First-principles data

| crystal | space group | method | remark | result |
|---|---|---|---|---|
| Au<sub>5</sub>Ag | Cmmm, No. 65 | DFT-PBEsol | - | density of states within about 0.2 eV of the Fermi level 0.279 states/eV per atom |
| Zn<sub>2</sub>Ga<sub>2</sub>Sn<sub>2</sub>BiSb<sub>5</sub> | C2, No. 5 | PET-OMat-S (machine-learned potential) | - | shear modulus (Hill average) 20.36 GPa; Young's modulus (Hill average) 52.18 GPa; highest zone-centre vibration of the computed cell 195.1 cm⁻¹; energy of mixing from ZnGaSnSb3 and ZnGaSnBi3 in the Imm2 structure -1.858 meV/atom; Poisson's ratio (Hill average) 0.282; longitudinal speed of sound in a polycrystal 3.446 km/s |
| NbCuAl | P63/mmc | DFT-r2SCAN | - | resistivity times mean free path, ρλ (along c) 9.533 10⁻¹⁶ Ω m² |
| Zr<sub>2</sub>TiNb<sub>6</sub> | Fmmm, No. 69 | rev-vdW-DF2 | doubtful: it includes the strain energy of another functional's geometry | energy of mixing from TiNb2 and ZrNb2 in the I4/mmm structure 13.66 meV/atom |